DFT results

trigonal CdMg₂Se₆Zn₃ (space group P3m1, No. 156) by HLE17 → harmonic mean of the directional hole effective masses 0.642 m_e
orthorhombic chlorine (Cl) (space group Fmmm, No. 69), pressure: 2 GPa by HSE06+D3(BJ) → computed band gap 2.41 eV
ZrHfZn (space group I4mm) by DFT (LDA) → Debye temperature from elastic wave velocities 255.8 K
rhombohedral MgSSe₄Zn₄ (space group R3m, No. 160), pressure: 4.5 GPa by DFT-HSE06 → computed smallest direct gap 2.829 eV
LiBa4CuC2O10 (space group I-42m), -0.75% uniaxial strain along [100] by DFT-PBEsol (remark: without LO-TO splitting) → highest-frequency Γ mode without LO–TO splitting 1446 cm⁻¹
tetragonal CuRu (space group P4/mmm, No. 123), using the RuIr cell parameters by DFT (LDA) → density of states within about 0.2 eV of the Fermi energy 1.601 states/eV per atom, Fermi-surface average of vF 3.220 10⁵ m/s, maximum local spin moment 0.000 μB
hexagonal Se₂TlY (space group P6₃/mmc, No. 194) by DFT-PBEsol (remark: without LO-TO splitting) → highest-frequency Γ mode without LO–TO splitting 225 cm⁻¹
HfTiAg4Al2 (space group P-6m2) by DFT-PBEsol → computed band gap 0.00 eV